formula, case, method, remark, result
amorphous InGaZnO4 generated with a cooling rate of 3 K/ps, O atom (of those within 4 Å) whose 1s level changes most at an O vacancy (charge 0), LAK with a full core hole on r2SCAN geometries, such values missed their lab check; a learned potential made the glass; some sites include a lasting rearrangement of the glass, "O K-edge absorption centroid shift relative to the same atom without the defect, averaged over 16 sites -0.07 eV; lowest value over 16 sites of the oxygen K-edge X-ray absorption centroid shift, referenced to the same atom without the defect -0.41 eV; defect-induced shift of the O K-edge XAS centroid for the same atom (highest of 16 sites) 0.37 eV; 1σ spread in the O K-edge centroid shift across 16 sites 0.25 eV; O K-edge XAS center-of-mass shift vs. the same atom with no defect (avg. of the 3 sites with 2 O–Ga and 2 O–Zn bonds) -0.27 eV; shift of the centroid of the O K-edge absorption (relative to the same atom without the defect, mean over the 5 sites where it's bonded to 1 In, 1 Ga and 1 Zn) -0.07 eV"
α-cristobalite SiO2(101) surface with a single-silanol density of 4.9 nm⁻², "reaction O-HfCl3* + H → O-HfCl2* + HCl (ligand's removal by a hydrogen atom; following O-H* + HfCl4 → O-HfCl3* + HCl; the grafted Hf is bonded to one O and one OH of the surface), 1.63 nm² surface cell", RPBE//r2SCAN+rVV10, not checked against measurements; a lower path may exist; no saddle was found, "forward reaction barrier from the adsorbed state 0.64 eV; overall activation energy, largest rise from any state to a later one, with desorption included 0.68 eV"